According to r²SCAN, VCu$_{2}$LiO$_{4}$ in I-42m, #121 (temperature: 900, carriers: electrons, doping: 19) has a second-best-axis μ$_{n}$ at 900 K computed with AMSET of 1 cm² V⁻¹ s⁻¹, a relative contribution of polar optical phonons to electron scattering in the pure crystal at 900 K of 88 %, a μ$_{n}$ from AMSET at 900 K and 10¹⁹ electrons/cm³ of 2 cm² V⁻¹ s⁻¹, an n-type electrical conductivity from AMSET at a carrier density of 10¹⁹ cm⁻³ and T = 900 K of 3.00 S/cm, a clamped-ion permittivity ε$_{∞}$ used for AMSET transport calculations of 7.7 and an AMSET input static dielectric constant ε$_{0}$ of 11.1.